Q: What does r2SCAN give for ScZr2Sn (P4/mmm)?
A: The hyperbolic bandwidth is 0.00 eV and the mean imaginary part of the interband dielectric function from 800 to 2500 nm is 47.

Task: estimate the r2SCAN result for La6GaSi2 (No. 71).
Answer: hyperbolic bandwidth 0.00 eV and mean imaginary part of the interband dielectric function from 800 to 2500 nm 41

Task: estimate the r2SCAN result for LaCu2Zn4 (No. 139).
Answer: hyperbolic bandwidth 0.00 eV and mean imaginary part of the interband dielectric function from 800 to 2500 nm 35

Q: What does r2SCAN give for BaIr2GeP (No. 107)?
A: The hyperbolic bandwidth is 0.00 eV and the mean imaginary part of the interband dielectric function from 800 to 2500 nm is 8.6.

Task: estimate the r2SCAN result for Ti2CSb (No. 166).
Answer: hyperbolic bandwidth 0.00 eV and mean imaginary part of the interband dielectric function from 800 to 2500 nm 29

Task: estimate the r2SCAN result for La2AgZn4Al3 (P-4m2).
Answer: hyperbolic bandwidth 0.00 eV and mean imaginary part of the interband dielectric function from 800 to 2500 nm 31

Task: estimate the r2SCAN result for Ca3NiCu8 (No. 166).
Answer: hyperbolic bandwidth 0.00 eV and mean imaginary part of the interband dielectric function from 800 to 2500 nm 38

Q: What does r2SCAN give for La2RuIn (No. 38)?
A: The hyperbolic bandwidth is 0.00 eV and the mean imaginary part of the interband dielectric function from 800 to 2500 nm is 36.